- Au4Co2Pd3Sb3 [P3m1]: DFT-PBE density 10.93 g/cm³, mean distance to the nearest neighbour 2.588 Å, lattice constant a 4.149 Å, lattice constant c 16.21 Å, mean distance from the Co site to its first shell of neighbours 2.487 Å